{"formula": "As-doped Ge (Fd-3m, 3.4×10²⁰ cm⁻³, 0.781 at.% substitutional As)", "case": "periodic charge-neutral doping, pristine r2SCAN lattice constants, SOC not included, using the L-valley conduction band edge", "xc": "r²SCAN", "remark": "not checked against measurements; the sampled k-points may miss some valleys", "Fermi level above the conduction band edge (undoped host with as many electrons in jellium) [eV]": 0.291}
{"formula": "reaction AlH3(N(CH3)3)(g) + IrF6(g) → Ir(s) + AlF3(g) + N(CH3)3(g) + 3 HF(g)", "xc": "optB88-vdW//rev-vdW-DF2", "remark": "this method missed its lab check, putting depositions too far uphill", "electronic reaction energy [eV]": -9.43, "reaction free energy with each gas at 1 bar (200 °C) [eV]": -11.38, "reaction free energy with each gas at 1 bar (300 °C) [eV]": -11.81, "reaction free energy with each gas at 1 bar (400 °C) [eV]": -12.23}
{"formula": "cyclo[CH(SiH)CHCHCHCH] adsorbate on CsCl-type RuSi(110), Ru/Si-terminated", "xc": "rev-vdW-DF2", "shortest bond from adsorbate Si to surface Ru [Å]": 2.45, "shortest bond from adsorbate Si to surface Si [Å]": 2.59, "shortest bond from adsorbate C to surface Ru [Å]": 2.28, "Si-H bond length within the adsorbate [Å]": 1.50, "Si-C bond length within the adsorbate [Å]": 1.98, "longest C-C bond length within the adsorbate [Å]": 1.52}
{"formula": "gaseous cyclo[CH(CH3)CH2CH2CH2CH2CH2]", "xc": "PBE0-D3(BJ)", "shortest C-H distance [Å]": 1.090, "longest C-H distance [Å]": 1.10, "C-C distance [Å]": 1.52}
{"formula": "tetragonal moly disilicide", "sg": "I4/mmm, no. 139", "case": "free-standing 1.13 nm thick (110) film, slab of 5 atomic layers, ordered N adlayer (5.6 atoms/nm²) on the top surface", "xc": "RPBE on rescaled r²SCAN geometries", "remark": "this method missed its lab check on elements' work functions", "work function (mean of the top and bottom faces) [eV]": 4.44}
{"formula": "Si0.5Ge0.5(100), with OH on each dimer's Si and H on its Ge, on alternate sides of the row", "case": "recoil ejection of GeH from the surface, kick along the outward normal to the group GeH as a whole, which has 1 Ge-Ge and 2 Ge-Si bonds to the surface and whose Ge lies 2.12 Å below the highest atom, 1.22 nm² cell at 0 K, one trajectory after a recoil of 8.166 eV", "xc": "r²SCAN molecular dynamics", "magnetic moment within the GeH's atomic spheres (at 144.74 fs) [μB]": 0.74, "magnetic moment within the GeH's atomic spheres (at 182.16 fs) [μB]": 0.76}
{"formula": "hydroxylated α-cristobalite SiO2(101) (4.9 OH/nm², single silanols)", "case": "etch step (*O)3Si(OH) + HCOOH(g) → (*O)2Si(OCHO)(OH) + *OH (HCOOH breaking the Si-O back bond), simulation cell of 1.63 nm²", "xc": "r²SCAN+rVV10", "change in the cell's outward dipole (with the products adsorbed, from the surface before the step) [e Å]": 0.21}
{"formula": "4H polytype of SiC (P6₃mc) with gallium substituted for 2.08% of its silicon atoms (1.0×10²¹ dopants per cm³)", "case": "periodic supercell, dopant charge state q = 0, h site next to 4 C, undoped r2SCAN cell parameters, site point group 3m, SOC not included", "xc": "r²SCAN", "remark": "not checked against measurements; another form is close in energy, and other methods may prefer it", "shift on doping of the lowest level into which the conduction band edge splits [eV]": 0.057, "spectral weight of the lowest level into which the conduction band edge splits [%]": 87, "shift on doping of the second-lowest level into which the conduction band edge splits [eV]": 0.251, "spectral weight of the second-lowest level into which the conduction band edge splits [%]": 12}
{"formula": "neon–technetium neutral-atom pair in isolation", "case": "energetically lowest electronic state obtained", "xc": "scalar-relativistic r²SCAN", "energy of the next electron configuration found above the lowest (2.6 Å apart) [eV]": 0.16, "energy of the next electron configuration found above the lowest (2.8 Å apart) [eV]": 0.16}
{"formula": "antiparallel-stacked HfSe2 bilayer in the AbC AcB configuration", "case": "under 1 GPa of vertical compressive stress, atomic planes lettered upward, capitals mark anions", "xc": "rev-vdW-DF2", "remark": "not checked against measurements; sensitive to the choice of valence shells", "interlayer spacing between the facing atomic planes [Å]": 2.978}
{"formula": "HfCl4 adsorbed on bare Ti(0001)", "case": "coverage 0.84 per nm², intact", "xc": "vdW-DF2", "remark": "the same calculation in r2SCAN+rVV10 missed its lab check; may include a change of the slab's magnetic state; at best metastable, as a reacted form is lower in r2SCAN+rVV10", "adsorption energy (negative if bound) [eV]": -3.35}
{"formula": "isolated slab with 8 metal-atom layers built from bulk ferroelectric Pca21 HfO2 in the (011) orientation", "case": "polar c direction, ε∥ = -3% (biaxial), each 35 Å² cell carrying 1 extra OH⁻ on its positive surface and 1 extra H⁺ on its negative surface", "xc": "HSE06 on r²SCAN+rVV10 geometries", "remark": "this method missed its lab check; it may have no barrier to the lower form; sensitive to the arrangement of H; only metastable; the k-mesh can miss a band edge", "ionisation energy (from the bulk band edge, polarization's positive face) [eV]": 8.01, "ionisation energy (from the bulk band edge, polarization's negative face) [eV]": 7.19}
{"formula": "amorphous In-Ga oxide (In:Ga = 1:1)", "case": "In atom (bonded to 6 O; 3.19 Å from the defect) at interstitial H (charge -1; as H on metal; nearest metals Ga at 1.7 Å, Ga at 2.2 Å, In at 2.3 Å, In at 2.9 Å and Ga at 3.1 Å)", "xc": "r²SCAN", "remark": "such values missed their lab check, which had only other elements; a learned potential made the glass; usually not the lowest form at this charge; includes a lasting rearrangement of the glass", "quadrupole coupling C_Q of ¹¹⁵In [MHz]": 348, "field-gradient asymmetry η": 0.34}
{"formula": "TaRhP", "sg": "Pnma", "case": "r2SCAN structure, axes b < a < c", "xc": "LAK + Boltzmann transport with a constant relaxation time", "remark": "the same calculation in r2SCAN missed its lab check on Hall coefficients for a constant mean free path", "ordinary weak-field Hall coefficient at 295 K (negative if electron-like) (field along a) [×10⁻¹⁰ m³/C]": -0.734, "ordinary weak-field Hall coefficient at 295 K (negative if electron-like) (field along b) [×10⁻¹⁰ m³/C]": -3.54, "ordinary weak-field Hall coefficient at 295 K (negative if electron-like) (field along c) [×10⁻¹⁰ m³/C]": -0.829, "ordinary weak-field Hall coefficient at 295 K (negative if electron-like) (averaged over directions) [×10⁻¹⁰ m³/C]": -1.70}
{"formula": "L10 PdCd", "xc": "LAK", "remark": "not checked against measurements", "Fermi surface area summed over both spins [Å⁻²]": 26.2, "mean Fermi velocity [×10⁵ m/s]": 12.5, "density of states at the Fermi level [states/(eV atom)]": 0.236}
{"formula": "single GeSe sheet adopting the SnS crystal structure", "case": "under +4% biaxial strain, relaxed from a polar initial structure", "xc": "HSE06 on r²SCAN+rVV10 geometries", "remark": "not checked against measurements", "valence band maximum relative to the vacuum above (at Γ) [eV]": -5.498, "conduction band minimum relative to the vacuum above (at 0.76 of the way from Γ to X) [eV]": -3.298}
{"formula": "4H-carborundum", "case": "tungsten dopant on a silicon site, polytype 4H, cubic (k) Si lattice site, charge state q = +2", "xc": "r²SCAN", "displacement of W from the lattice site [Å]": 0.05}
{"formula": "hydroxylated (0001) surface of α-Al2O3 with a bridging OH density of 15.3 nm⁻²", "case": "reaction O-H* + O-WF5* → (O)2WF4* + HF (later ligand exchange; following O-H* + WF6 → O-WF5* + HF; the grafted W is bonded to one O of the surface), A = 1.37 nm² per surface cell", "xc": "transition-state theory on r²SCAN+rVV10", "remark": "this method missed its lab check on barriers", "log10 of the rate constant of crossing the barrier in s⁻¹ (100 °C)": -3.7, "log10 of the rate constant of crossing the barrier in s⁻¹ (200 °C)": -0.5, "log10 of the rate constant of crossing the barrier in s⁻¹ (300 °C)": 1.5, "log10 of the rate constant of crossing the barrier in s⁻¹ (400 °C)": 3.0}
{"formula": "reaction 1/2 CoSi(s) + SiH2Cl2(g) → 1/2 CoSi2(s) + 1/2 SiCl4(g) + H2(g)", "xc": "optB88-vdW//rev-vdW-DF2", "remark": "not checked against measurements", "electronic reaction energy [eV]": -0.14, "reaction free energy with each gas at 1 bar (200 °C) [eV]": -0.33, "reaction free energy with each gas at 1 bar (300 °C) [eV]": -0.36, "reaction free energy with each gas at 1 bar (400 °C) [eV]": -0.39}
{"formula": "cubic copper", "sg": "Fm-3m, no. 225", "case": "(11 9 -1) surface, stepped surface with (110) terraces, unreconstructed", "xc": "PBEsol", "remark": "not checked against measurements", "work function [eV]": 4.48}
{"formula": "gas-phase reaction AlH(CH3)Br → Al(CH3) + HBr", "xc": "CCSD(T)//PBE0-D3(BJ)", "remark": "the same calculation in ωB97M-V missed its lab check on main-group barriers", "activation enthalpy at 298 K (one step) [kJ/mol]": 279.4}
{"formula": "a-Si3N4 surface bearing 4.3 NH2 groups and 4.3 NH groups per nm²", "case": "reaction Mo(CO)6 → Mo(CO)5* + CO at a full inhibitor layer of pivalic acid (bound by tBuCOOH + NH2* → C5H9O2* + NH3; 3.4 per nm²), less one molecule per cell,, A = 1.16 nm² per cell", "xc": "r²SCAN+rVV10", "remark": "one patch of a glass that a learned potential made; the slab has a lower form", "Bader charge of the reacting N atom at the transition state [e]": -1.59, "Bader charge of the reacting Mo atom at the transition state [e]": 1.39, "Bader charge of the reacting C atom at the transition state [e]": 1.19}
{"formula": "surface step WBr* + H* → W* + HBr* on the W(110) surface", "xc": "harmonic transition-state theory on r²SCAN+rVV10//rev-vdW-DF2", "remark": "the same calculation in rev-vdW-DF2 missed its lab check on barriers; a lower minimum lies just before the saddle", "log10 of the forward rate constant in s⁻¹ (200 °C, per site at unit coverages)": -16.7, "log10 of the forward rate constant in s⁻¹ (300 °C, per site at unit coverages)": -11.4, "log10 of the forward rate constant in s⁻¹ (400 °C, per site at unit coverages)": -7.6}
{"formula": "S-decorated O vacancy near the interface of amorphous SiO2 on amorphous InGaZnO4 (interface model 2)", "case": "distance from interface 1 into the amorphous InGaZnO4: 2.3 Å", "xc": "HISS", "remark": "one site in one model; a metastable level in HSE06; the glass itself may hold the carrier; the same calculation in HSE06 missed its lab check", "transition level above valence band of amorphous InGaZnO4 (+1/0) [eV]": 0.75}
{"formula": "tetragonal (P42/nmc) Hf0.5Zr0.5O2 with Ba on 6.25% of the cation sites and compensating vacancies on 3.12% of the O sites", "case": "stress-free, one quasi-random Hf15Zr15Ba2O62 cell", "xc": "r²SCAN+rVV10", "remark": "the tetragonal cell is distorted, and is tetragonal only on average", "effective coordination number of Ba": 7.3, "mean bond length of Ba [Å]": 2.601, "effective coordination number of Hf": 6.6, "mean bond length of Hf [Å]": 2.131, "effective coordination number of Zr": 6.7, "mean bond length of Zr [Å]": 2.155}
{"formula": "zinc-blende BP", "sg": "F-43m", "case": "Ru on B's site, charge +1, no free-carrier scattering, 1e20 defects/cm³", "xc": "r²SCAN + T-matrix and Boltzmann transport", "remark": "this method missed its lab check on dopants that give free carriers", "lattice thermal conductivity at 200 K [W/(m K)]": 217, "lattice thermal conductivity at 400 K [W/(m K)]": 116, "lattice thermal conductivity at 600 K [W/(m K)]": 84.7}
{"formula": "a free-standing (110) film of 8 cation layers cut from monoclinic (P21/c) Hf0.5Zr0.5O2", "case": "Hf and Zr in alternate planes, with 4 H2O taken up on each face per 38 Å² cell", "xc": "r²SCAN+rVV10", "remark": "not checked against measurements; some molecules are loosely bound and turn easily; sensitive to the arrangement of H", "spacing between cation layers 7 and 8 (counted from the face with the higher vacuum level) [Å]": 1.546}
{"formula": "gaseous MoO2(CH3)F", "xc": "ωB97X-D3(BJ)", "dipole moment [D]": 2.54}
{"formula": "tetragonal Au2Be", "sg": "I4/mmm, no. 139", "case": "at the r2SCAN equilibrium geometry", "xc": "r²SCAN", "mean Fermi velocity [×10⁵ m/s]": 13.2}
{"formula": "MoBr2* → MoBr* + Br* on Mo(110) already carrying 23.2 × 10¹⁴ B adatoms/cm²", "case": "in-plane cell area 1.12 nm²", "xc": "optB88-vdW//rev-vdW-DF2", "remark": "this method puts whole depositions too far uphill", "reaction energy (each species adsorbed separately) [eV]": -0.40}
{"formula": "gas-phase ion-pair process e⁻ + TiCl(NH2)3 → TiCl(NH2)2⁺ + NH2⁻ + e⁻", "xc": "CCSD(T)//ωB97X-D3(BJ)", "remark": "not checked against measurements; some of this molecule's thresholds have a large triples correction", "thermochemical threshold energy at 0 K [eV]": 10.19}
{"formula": "porous OSG (SiCOH) with CH3/Si = 2/3 (Si27C18O45H54 cell)", "case": "reaction Si-O + HCl → Si-Cl + H-O of one molecule with one Si-O bond, reaction product for one scissile bond of 1.64 Å, chosen for a low-energy TS, Si under attack linked to 3 O and 1 C, leaving-group O linked to 2 Si at 133° to that bond", "xc": "r²SCAN+rVV10", "remark": "the glass is a bond-switching model", "distance from the attacked Si to the leaving O [Å]": 3.16, "distance from the attacked Si to the molecule's Cl [Å]": 2.08, "distance from the molecule's Cl to the transferred H [Å]": 2.24, "distance from the leaving O to the transferred H [Å]": 0.97}